Calculated properties

Crystal; Space group; System; Method; Remark; Result
charge-compensated Ga-doped tetragonal Hf₀.₅Zr₀.₅O₂ (P42/nmc) with Ga on 12.5% of cation sites and vacancies on 3.12% of O sites; -; clamped to the polar phase's (111) plane at 0% biaxial strain, in its own lowest orientation, one quasi-random Hf14Zr14Ga4O62 cell; LDA; "not checked against measurements; the tetragonal cell is distorted, and is tetragonal only on average"; "smallest of the three pseudocubic lattice parameters 4.997 Å; intermediate-length cell edge in the pseudocubic setting 5.027 Å; longest pseudocubic lattice constant 5.124 Å"
amorphous SiO₂ with 4.1 OH/nm²; -; "reaction O-H* + MoOCl4 → O-MoOCl3* + HCl at a full inhibitor layer of (dimethylamino)trimethylsilane (bound by SiMe3(NMe2) + H* → SiC3H9* + C2H7N; 2.8 per nm²), 1.45 nm² cell"; optB88-vdW//r²SCAN+rVV10; "not checked against measurements; one patch of a glass that a learned potential made; the slab has a lower form"; "transition-state energy relative to the separated reactants 1.62 eV; activation barrier from the adsorbed state 2.30 eV; ΔE‡ shift of the TS level by the inhibitor (inhibited − uninhibited, best site on each) 2.04 eV; reaction energy from the separated reactants to the adsorbed products 0.42 eV; energy of the separated products relative to the separated reactants 0.78 eV"
a shorted capacitor of polar (Pca21) Hf0.5Zr0.5O2 (001) between W(110) electrodes; -; 8 cation planes thick, ordered alloy, bcc W strained to fit the film, abrupt single-domain model, polarization counted from cubic fluorite, with 1/2 N added for each outermost cation at its top interface, polarized away from the top interface, at the interface that the polarization points toward; r²SCAN+rVV10; not checked against measurements; "interface distance d from the film's terminal cations to the electrode's first atomic layer 2.56 Å; out-of-plane buckling of the electrode's atomic layer adjacent to the film 0.34 Å; electrode Bader charge (half nearest the interface) -0.04 e/nm²; mean QTAIM charge of the outermost O atoms in the film -1.26 e; maximum vertical offset Δz of the film's O from its outermost cations (positive toward the electrode) 0.91 Å"
copper; Fm3̄m, #225; In impurity on the (111) surface, unreconstructed, with the A step (close-packed, with a square microfacet), on the vicinal (557) surface with terraces 12.4 Å wide, one In per 7.6 Å of step; r²SCAN+rVV10 on rescaled PBEsol geometries; "not checked against measurements; sensitive to the k-mesh"; "step-edge binding energy Eb (most favourable terrace site to most favourable step site, positive for attraction to the step) 0.13 eV; change in step formation energy per unit length when In moves from a terrace site to a step site -17 meV/Å; log10 of the step-to-terrace site occupancy ratio (most stable site of each, dilute Boltzmann estimate at 25 °C) 2.2; log10 of the step-to-terrace site occupancy ratio (most stable site of each, dilute Boltzmann estimate at 200 °C) 1.4; log10 of the step-to-terrace site occupancy ratio (most stable site of each, dilute Boltzmann estimate at 400 °C) 1.0"
an O vacancy near the interface of amorphous Al2O3 on amorphous SiO2; -; 2.1 Å into the amorphous Al2O3 from interface 2, at a site bonded to 3 Al; HSE06; one site in one model; "total spin magnetic moment (q = -2) 0.00 Bohr magnetons; minimum aluminum–aluminum separation across the vacancy in the -2 charge state 2.57 Å"
ZrO₂ (T phase, P42/nmc symmetry); -; clamped to the polar phase's (111) plane at +2% biaxial strain, in its own lowest orientation; r²SCAN+rVV10; -; "theoretical density 5.971 g/cc; effective frequency of the polar phonons 161 cm⁻¹"
loss of H⁺ from [Co(OH)(H₂O)₅]²⁺ to form [Co(OH)₂(H₂O)₄]⁺ in aqueous solution; -; -; PBE0-D3(BJ)/SMD//B3LYP-D4 with 12 explicit outer waters; "the same calculation in ωB97M-V/SMD missed its lab check; the method's mean absolute error on like measurements is 2.2 log units"; −log₁₀ Ka (T = 25 °C) 4.5
the gas-phase reaction [Y(SMe)3]2 → 2 Y(SMe)3; -; -; a collision-limit estimate on ωB97M(2)//PBE0-D3(BJ); not checked against measurements; "maximum possible log10 k∞ at 200 °C, k∞ in s⁻¹ -14.6; maximum possible log10 k∞ at 300 °C, k∞ in s⁻¹ -8.7; maximum possible log10 k∞ at 400 °C, k∞ in s⁻¹ -4.5"
(111) SrF₂; -; reaction Sr* + F* + SiH4(g) → SrH* + SiH3F(g) at a top Sr atom (originally bonded to 7 F), 1.29 nm² cell; r²SCAN+rVV10; not checked against measurements; ΔE_uptake of the ligand 1.36 eV
Hf-doped ZnO (P63mc, 2.08% of Zn sites substituted, 8.8×10²⁰ cm⁻³); -; periodic array of neutral dopants, at the undoped r2SCAN lattice, no spin-orbit coupling; HSE06 on r²SCAN geometries; this method missed its lab check; "Fermi level relative to the valence band maximum 3.807 eV; doping-induced increase in optical bandgap 1.482 eV; electron Drude effective mass 0.484 mₑ; bare plasma energy 2.24 eV"
polar orthorhombic (Pca21) ZrO2 with Al on 6.25% of the cation sites and compensating vacancies on 1.56% of the O sites; -; clamped to the polar phase's (001) plane at 0% biaxial strain, in its own lowest orientation, one quasi-random Zr30Al2O63 cell; HSE06 on r²SCAN+rVV10 geometries; not checked against measurements; ΔE relative to the polar Pca2_1 film 0.0 meV per formula unit
β-ZrF₄(100) with one extra ZrF₄ unit; -; ligand transfer F* + Hhfac → hfac* + HF, which hands hfac to the added Zr atom (originally bonded to 6 F), 1.54 nm² cell; RPBE//r²SCAN+rVV10; "r2SCAN+rVV10 missed its lab check on barriers; a lower path may exist; includes a rearrangement after desorption; the saddle may be that of another motion"; overall barrier including desorption (largest rise from any state to a later one) 1.09 eV
Rh(211) with adsorbed Rh(CH₂CHCH₂); -; -; optB88-vdW//rev-vdW-DF2; the same calculation in rev-vdW-DF2 missed its lab check; formation energy relative to Rh(s), CH₄(g) and H₂(g) 1.80 eV
SiClN(C(CH₃)(NCH(CH₃)₂))(CH(CH₃)₂)* → SiN(C(CH₃)(NCH(CH₃)₂))(CH(CH₃)₂)* + Cl* on the Ni/Si-terminated NiSi(111) surface; -; -; harmonic transition-state theory on RPBE//rev-vdW-DF2; -; log10(k_rev/s⁻¹) at 300 °C, per site at unit coverages -1.1
rutile TiO₂ supercell (8 formula units) containing 1 interstitial H plus 1 Gd substituting for Ti; -; lowest arrangement found, stress-free, space group P1, the ideal rutile cell's axes a ≤ b, single domain at 0 K and fixed strain; r²SCAN+rVV10 with PBEsol's Born charges and ε∞; "this method missed its lab check; the cell is polar, so this may be a frozen ferroelectric's response; undoped rutile TiO2 comes out much too soft"; "directionally averaged static relative permittivity εr 60.2; static dielectric constant ε0 in the a direction 53.7; static dielectric tensor component εbb 59.8; static permittivity parallel to the c axis 66.9"
wurtzite AlN co-doped with In (8.33% of cation sites) and Lu (8.33% of cation sites); -; stress-free, one quasi-random Al40In4Lu4N48 cell, single domain; LDA; the same calculation in r2SCAN+rVV10 missed its lab check; "d33 7.6 pm/V; d31 -3.2 pm/V; d15 -3.8 pm/V; d33,f of a substrate-clamped film along the c axis 5.23 pm/V"
iron; Im3̄m, #229; H_i at the pure screw dislocation, b = (1/2)⟨111⟩,, Burgers vector 1/2⟨111⟩, line along ⟨111⟩, one defect per 7.4 Å of line; RPBE; "the same calculation in r2SCAN missed its lab check; functionals differ widely in iron"; binding energy to the dislocation (positive = attractive) 0.18 eV
In-site-doped In₂O₃ (Ia-3) with [Tl]/([Tl] + [In]) = 3.12% (9.5×10²⁰ cm⁻³); -; periodic array of neutral dopants, site beside 6 O, at the undoped r2SCAN lattice, site symmetry 2; r2SCAN; "not checked against measurements; another form is close in energy, and other methods may prefer it"; "dopant lattice expansion coefficient β = (Δa/a)/N 1.45 Å³; computed band gap change due to dopant-induced lattice strain alone -0.024 eV"
free-standing monolayer 2H-WTe2; -; -; dielectric-dependent range-separated hybrid r²SCAN; such values missed their lab check; energy of the top of the valence band, referenced to the vacuum level -5.20 eV
SiI adsorbed on Si-terminated TiSi(210) (axes b < c < a); -; -; RPBE//rev-vdW-DF2; the same calculation in rev-vdW-DF2 missed its lab check; ΔEf (vs. SiH₄(g), HI(g), H₂(g)) -0.62 eV
Ga₂O₃ (amorphous); -; "Ga atom (bonded to 5 O; 3.72 Å from the defect) at interstitial H (charge -1; as H on metal; nearest metals Ga at 1.6 Å, Ga at 2.0 Å, Ga at 2.7 Å, Ga at 2.8 Å and Ga at 3.2 Å)"; LAK on r²SCAN geometries; "such values missed their lab check; a learned potential made the glass; usually not the lowest form at this charge"; C_Q (e²qQ/h) of ⁷¹Ga -9.2 MHz
single N-for-O substitution in an amorphous oxide with cation composition In:Ga:Zn = 1:4:1; -; at an O site originally bonded to Ga at 1.83 Å, Ga at 1.87 Å, Ga at 1.97 Å; DD-PBE0; "a learned potential made the glass; not checked against measurements, and a related check on crystals missed; a single hole may be bound too weakly; one site in one model"; effective Hubbard correlation energy U of the defect -0.06 eV
amorphous In-Ga-Zn oxide (In:Ga:Zn = 1:3:6); -; "O atom (bonded to 3 Zn; 3.04 Å from the defect) at interstitial H (charge -1; as a hydroxyl; nearest metals Ga at 2.3 Å, Zn at 2.4 Å, Zn at 2.7 Å, Zn at 2.8 Å and In at 3.0 Å)"; r2SCAN; "not checked against measurements; a learned potential made the glass; metals trap two of the electrons, and in HSE06 such forms are almost never as stable as charge +1; without the cell's charged background, about 0.2 eV higher per unit of positive charge; with the core hole its sign may differ"; "initial-state contribution to the O 1s binding energy shift from the average over O atoms in the defect-free film -0.45 eV; initial-state O 1s core-level shift (CLS) from the same atom's binding energy in the pristine structure 0.24 eV"
Ti2N; P42/mnm; dissolved Mn, rich limits set by the pure elements or spontaneous vacancies, ignoring other compounds; RPBE on r²SCAN geometries; not checked against measurements; "Q_int (equilibrium, Ti-rich, from the most stable site) 2.36 eV; Q_int (equilibrium, N-rich, from the most stable site) 4.13 eV"